Simulation summary

1. Na6Ca(SO4)4 [C2], (001) surface: band alignment in G0W0 (on r²SCAN's bands) (remark: from the mean of two faces 0.5 eV apart) ionisation energy by G0W0 at the most stable face 10.01 eV, electron affinity by G0W0 0.64 eV
2. ZnMnO3 [R-3, rhombohedral]: DFT (r2SCAN) bulk modulus 195 GPa
3. YSbSi2As8Te6 [P-1, triclinic]: DFT (r2SCAN) density 4.59 g/cm³, energy above competing phases 7 meV/atom, cohesive energy 3.21 eV/atom
4. Sr2AlNbO6 [Fm-3m, cubic]: DFT (r2SCAN) shear modulus 117 GPa, Young's modulus 290 GPa
5. BaPdSi(110) surface [P213, cubic]: RPBE (remark: on (110), nearest to Si) energy of N2's fragments side by side in RPBE -0.17 eV
6. SrUO4 [Cmmm, orthorhombic]: DFT (r2SCAN) shear modulus 39 GPa, Young's modulus 105 GPa
7. RbPb2I5 [I4/mcm]: hybrid DFT (HSE06) calculated band gap 2.65 eV
8. MnP2O7 [Cmcm, orthorhombic]: r²SCAN+U volume 12.1 Å³ per atom
9. KLi2SbTe4 [I-42m, tetragonal]: r²SCAN+rVV10 volume 33.6 Å³ per atom
10. TlW3Te3 [P63/m, hexagonal]: r²SCAN+rVV10 volume 26.1 Å³ per atom
11. MoTeO6 [P2/c, monoclinic]: r²SCAN+U bulk modulus 81 GPa
12. ScMoCo2SiAs [Pmn21, orthorhombic]: r²SCAN+rVV10 (remark: the magnetic order is undecided) largest atomic moment 0.45 μB, magnetisation 0.00 T, size of the spin polarisation at Fermi level 0.00 %, lead of parallel spins over the best other order -3 meV per magnetic atom
13. Rb2LuScO4 [Pmma, orthorhombic]: r²SCAN+rVV10 density 6.18 g/cm³, energy above competing phases 10 meV/atom, cohesive energy 5.71 eV/atom
14. Li2Sr2ScGaN4 [P21]: r²SCAN+U ΔSCF, scaled to measurement estimated energy of Ce³⁺'s lowest 4f-5d absorption 1.84 eV
15. W4Sb(N2)(N3)23 [P1, triclinic]: HSE06+D3 calculated band gap with spin-orbit coupling 1.18 eV, density 2.58 g/cm³, energy above competing phases 789 meV/atom
16. ZnScInSnO6(01-15) surface [R3, rhombohedral]: DFT (r2SCAN) surface energy 1.51 J/m²
17. Mg3CTe [Pm-3m, cubic]: r²SCAN+rVV10 energy of formation -0.35 eV per atom
18. BaPtSb [P63/mmc, hexagonal]: DFT (r2SCAN) density 8.41 g/cm³, energy above competing phases 7 meV/atom, cohesive energy 4.51 eV/atom, states at Fermi level 0.88 per eV per atom
19. BaSrBe4N4 [P4/nbm, tetragonal]: r²SCAN+rVV10 net moment 0.00 μB per atom
20. Sc24GeTe12S23 [Pmm2, orthorhombic]: HSEsol (remark: the magnetic order is undecided) largest atomic moment 0.44 μB, magnetisation 0.02 T
21. YbNiGe [Pnma, orthorhombic]: DFT (r2SCAN) volume 17.2 Å³ per atom
22. Mn4FeGe3(10-10) surface [P-31m, trigonal]: DFT (r2SCAN) surface energy 1.37 J/m²
23. L10 CoNi: DFT (r2SCAN) largest atomic moment 2.00 μB, magnetisation 1.41 T, size of the spin polarisation at Fermi level 57 %, lead of parallel spins over the best other order 121 meV per magnetic atom [measured: Co0.5Ni0.5 (alloy, Fm-3m): saturation moment per atom 1.14 μB; CoNi (Fm-3m): ordered moment 1.8 μB (for Co, neutron diffraction)]
24. TbIrSi(101) surface [Pnma, orthorhombic]: DFT (PBEsol) work function 2.91 eV
25. MoAlGe [Fdd2, orthorhombic], slab: large: RPBE adsorption energy of H by RPBE -0.55 eV, adsorption energy of N by RPBE -1.02 eV, adsorption energy of H less that of N by RPBE 0.47 eV
26. CsAuTeSe2 [C2/m, monoclinic]: r²SCAN+rVV10 density 6.14 g/cm³, cohesive energy 3.04 eV/atom
27. Ag5Ir3Te6 [Cmcm]: DFT (r2SCAN) net moment 0.00 μB per atom
28. Pb2LuTaO6 [P21/c, monoclinic]: r²SCAN+rVV10 net moment 0.00 μB per atom
29. Mg6CdO7 [R-3m, rhombohedral]: derived from a search for surface states (r²SCAN) share of the crystal's semilocal gap that the face keeps 87 %
30. In2SiF6 [P-3m1]: DFT (r2SCAN) density 4.43 g/cm³, energy above competing phases 19 meV/atom, cohesive energy 4.38 eV/atom
31. AgInSiS4 [I-4, tetragonal]: DFT (r2SCAN) shear modulus 15 GPa, Young's modulus 39 GPa
32. Zr2Cu2GeSi [Cmcm, orthorhombic]: DFT (r2SCAN) energy of formation -0.67 eV per atom